DFT results

Measurements on bulk CdO (Fm-3m) find an optical gap of 2.1 eV (mostly optical gaps, may exceed electronic gap). Calculations on the CdO (10-11) surface (P6_3/mmc) (8.2 Å thick film) with sX-LDA yield a calculated band gap of 1.3 eV.
With LDA+U, we obtain for the TmFe2Si2 (100) surface (I4/mmm) (3.9 Å thick film) (remark: doubtful) a density of states within about 0.2 eV of the Fermi level of 0.946 states/eV per atom.